DFT-r2SCAN run on orthorhombic disilicon dinitride oxide in Cmc21, sinoite, c < b < a, (100) plane sheared along [001], other stress components allowed to relax finished: d(Si–O) of the most stretched bond at shear strain γ = 33.2% = 1.697 Å, d(Si–O) of the most stretched bond at shear strain γ = 34.1% = 1.706 Å, d(Si–O) of the most stretched bond at shear strain γ = 35% = 1.721 Å